HSE06 hybrid DFT predicts that YPtAu2 (I4/mmm) has a volume of 18.7 Å³/atom.
r2SCAN meta-GGA gives VWRhPd (Pmmm) a transverse speed of sound in a polycrystal of 3.179 km/s and an elastic Debye temperature of 435.9 K.
r2SCAN meta-GGA predicts that RbAu3Te2 (P-3m1) has a hole mass (harmonic mean over directions) of 0.528 m_e.
r²SCAN+D3(BJ) predicts that Sn2TeSe4S2 (C2) has a calculated band gap of 0.62 eV.